DFT results

With r2SCAN+rVV10, we obtain for Rb4Si5O12 in P-4 an average surface energy of the equilibrium crystal shape of 0.28 J m-2, a Wulff area ratio A<sub>hkl</sub>/A<sub>total</sub> for the dominant form of 85 %, an equilibrium crystal shape (ECS) flatness of 1, a Wulff shape elongation of 2.89, an equilibrium crystal shape (ECS) sphericity Ψ of 0.72 and a formation energy of a 5 nm nanoparticle of -2.696 eV/atom.
With the study of a defect (r2SCAN+rVV10, along one configuration coordinate), we obtain for Pd on Ag's site in Ag2CdGeS4 in Pmn21 a room-temperature linewidth of the acceptor emission band of 0.25 eV and a Huang-Rhys factor of the defect of 6.1.
With r2SCAN, we obtain for the neutral Pt vacancy in Sn<sub>2</sub>Pt<sub>3</sub> in Cmcm, No. 63 a M<sub>tot</sub>(with vacancy) − M<sub>tot</sub>(pristine) of 0.00 μ_B.
With r2SCAN+rVV10, we obtain for the (112) surface of As<sub>4</sub>S<sub>3</sub> in Pnma, No. 62 a γ<sub>surf</sub> of 0.17 J m-2.
Calculations on the (112) surface of Pt4Cu2ZnAl in P4/mmm with RPBE yield a H adsorption energy (RPBE) of -0.51 eV, a RPBE-calculated adsorption energy E<sub>ads</sub> for OH of -0.05 eV and a DFT-RPBE adsorption energy of atomic hydrogen minus that of OH of -0.46 eV.
Calculations on Pt<sub>12</sub>MgTm<sub>3</sub> in P4/mmm, No. 123 with r2SCAN yield a G of 82 GPa and a Young's modulus of 216 GPa.
With r2SCAN, we obtain for the (001) surface of ZnBeFe<sub>14</sub> in P4/mmm, No. 123 a γ<sub>surf</sub> of 1.73 J m-2.
Calculations on BiGeSe2I in C2/m with HSE06 yield a calculated smallest valence-to-conduction band separation at the same k-point of 1.43 eV.
Calculations on rhombohedral AgAuInO4Sc in R3m with HSE06 yield a calculated E<sub>gap</sub> of 1.22 eV.
Calculations on Ga<sub>2</sub>Mo<sub>2</sub>C in P6<sub>3</sub>/mmc, No. 194 with r2SCAN yield an average surface energy of the equilibrium crystal shape of 1.76 J m-2, a Wulff area ratio A<sub>hkl</sub>/A<sub>total</sub> for the dominant form of 46 %, an equilibrium crystal shape (ECS) flatness of 1, a Wulff shape elongation of 1.22, an equilibrium crystal shape (ECS) sphericity Ψ of 0.93 and a formation energy of a 5 nm nanoparticle of 0.054 eV/atom.
Calculations on Hg<sub>2</sub>Ti<sub>3</sub>B<sub>4</sub> in P-3m1, No. 164 with r2SCAN+rVV10 yield a calculated E<sub>gap</sub> of 0.00 eV.
Calculations on CaCs<sub>2</sub>F<sub>4</sub> in I4/mmm, No. 139 with r2SCAN+rVV10 yield a total magnetic moment per atom of 0.00 μB/atom.
Calculations on the (100) surface of thiospinel CuTi2S4 in Fd-3m with learned potential, on a structure that it relaxed and DFT didn't yield a machine-learning force field (MLFF) adsorption energy ΔE<sub>ads</sub> of H at a geometry relaxed only with the MLFF of 0.20 eV, an OH adsorption energy from a machine learning potential (structure relaxed with that potential, not DFT) of -0.36 eV and a MLIP-predicted ΔE_H* − ΔE_OH* on a structure relaxed with the MLIP only of 0.56 eV.
With r2SCAN, we obtain for ZnLa<sub>2</sub>O<sub>2</sub> in I4/mmm, No. 139 a total magnetic moment per atom of 0.00 μB/atom.
Calculations on HgSb<sub>2</sub>O<sub>6</sub> in P-31m, No. 162 with r2SCAN+rVV10 yield a formation energy of -1.33 eV/atom.
With r2SCAN+D4, we obtain for Y<sub>2</sub>Cu<sub>2</sub>O<sub>3</sub>HSeS in R3m, No. 160 a cell volume per atom of 14.7 Å³/atom.